Simulation summary

* WMoS4 in No. 6, (001) plane strained biaxially by -1%: DFT (LDA) (remark: doubtful) CBM effective mass 0.53 m_e
* NaSnClBr2 in No. 123: DFT (LDA) CBM effective mass 0.10 m_e
* Ba3Ti2SnO9 in No. 38, uniaxial strain ∥ [001]: +1.6%: DFT-PBE CBM effective mass 2.66 m_e
* Ge2InSbTe5 in No. 8: DFT-PBE (remark: doubtful: the gap is so narrow that the bands may be inverted) CBM effective mass 0.28 m_e
* In2GaAlN4 in No. 8, under uniaxial strain of +2.25% in the [100] direction, other dimensions fixed: DFT-PBE CBM effective mass 0.09 m_e
* MoSSe in P-6m2, +3% uniaxial strain along [11-20], other dimensions held: DFT (LDA) CBM effective mass 0.60 m_e
* W3MoSe8 in No. 44, uniaxial strain ∥ [001]: -3%: rVV10 (remark: doubtful) CBM effective mass 0.54 m_e
* Mo2S2SeTe in No. 156: PBE+rVV10L CBM effective mass 0.66 m_e
* GeSi2N4 in Pm, -3% biaxial strain in the (100) plane, other dimensions held: RPBE CBM effective mass 0.45 m_e
* tantalum pentoxide in No. 59, uniaxial strain ∥ [010]: +1.5%: DFT-PBE (remark: doubtful: the cell may not be fully relaxed) CBM effective mass 0.44 m_e
* Ba4PbHf5O15 in No. 123: DFT-PBE CBM effective mass 1.00 m_e
* BaCd2PAs in No. 99: DFT-PBEsol (remark: doubtful: the gap is so narrow that the bands may be inverted) CBM effective mass 0.20 m_e
* Ge2SSe in No. 31, (010) plane strained biaxially by +1.6%: DFT (LDA) (remark: doubtful) CBM effective mass 0.27 m_e
* Ga5ScN6 in No. 156: DFT (LDA) CBM effective mass 0.20 m_e
* GaBAsSb in No. 160: DFT-PBE (remark: doubtful) CBM effective mass 0.32 m_e
* W2S3Se in No. 160: PBE+D3(BJ) CBM effective mass 0.53 m_e
* lead sulfide, sheet: DFT (LDA) CBM effective mass 0.15 m_e
* AgCuO in No. 63, +3% equibiaxial strain in (100), other strain components zero: DFT-PBEsol CBM effective mass 5.28 m_e
* NaH6TeO6F in No. 146, uniaxial strain ∥ [0001]: -0.8%: DFT-PBE CBM effective mass 0.74 m_e
* Hf3TiO8 in No. 38: DFT (LDA) (remark: doubtful) CBM effective mass 1.32 m_e
* Ga2TeSe in No. 187, (0001) plane strained biaxially by -3%: PBE+D3(BJ) CBM effective mass 0.28 m_e
* W2SSe3, sheet: SCAN CBM effective mass 0.30 m_e
* TaNbO5 in No. 10, shear strain of +1.5% between the [001] and [010] directions: DFT-PBEsol CBM effective mass 0.66 m_e
* Ge3Si3N8 in No. 174: optB88-vdW CBM effective mass 0.36 m_e
* fluorite calcium fluoride, shear strain of +2.25% between the [001] and [110] directions: DFT (r2SCAN) CBM effective mass 0.56 m_e
* M'-yttrium tantalate: DFT (LDA) (remark: doubtful: the result may have an error that comes from the set-up or the analysis) CBM effective mass 1.71 m_e
* 33R-silicon carbide, uniaxial strain ∥ [1-100]: -3%: mBJ CBM effective mass 0.49 m_e [experiment: unstrained SiC (phase not stated): electron mass 0.6 m_e]
* Sc2ZrN2S2 in No. 187: DFT (LDA) (remark: doubtful) CBM effective mass 0.77 m_e
* Cd3ZnSe2Te2 in No. 8, under uniaxial strain of -3% in the [001] direction, other dimensions fixed: DFT (LDA) CBM effective mass 0.06 m_e
* SnSi4C5 in No. 160: DFT-PBEsol CBM effective mass 0.37 m_e
* Ga4Te2SeS in No. 8: PBE+D3(BJ) CBM effective mass 0.31 m_e
* cubic zirconia in No. 225: DFT-PBE CBM effective mass 0.82 m_e